Simulation summary

GGA-PBEsol run on MnCoNi2 (space group Pmm2), -3% biaxial strain in the (001) plane finished: cell length a = 3.374 angstrom, lattice parameter b = 3.391 angstrom, unit cell dimension c = 10.76 angstrom, crystal density = 9.360 g/cm³, mean NN distance = 2.392 angstrom, shortest bond length from Ni to its first coordination sphere = 2.392 angstrom